At the transition-state theory on PBEsol with r2SCAN+rVV10's prefactor level, Zr_1 on Cu(110) (remark: the same calculation in r2SCAN+rVV10 missed its lab check on barriers; the adatom is metastable, as it's lower once it enters or rearranges the surface; the prefactor is assumed, and may be tenfold off; only a scale, as the barrier is under 3 kT) shows a site-exchange rate per path with a top-layer atom, 25 °C of 4.6e+11 s⁻¹, a site-exchange rate per path with a top-layer atom, 100 °C of 6e+11 s⁻¹, a site-exchange rate per path with a top-layer atom, 250 °C of 8.2e+11 s⁻¹ and a site-exchange rate per path with a top-layer atom, 400 °C of 9.7e+11 s⁻¹.